First-principles data

r2SCAN gives AlZr4Si (I422, #97) an absorption of a small sphere in water (400 to 700 nm) of 16 μm²/μm³ and an absorption of a small sphere in water (700 to 1350 nm) of 5.8 μm²/μm³.

r2SCAN predicts that Ag2Mg7Ca3 (R-3m, #166) has an absorption of a small sphere in water (400 to 700 nm) of 31 μm²/μm³ and an absorption of a small sphere in water (700 to 1350 nm) of 2.2 μm²/μm³.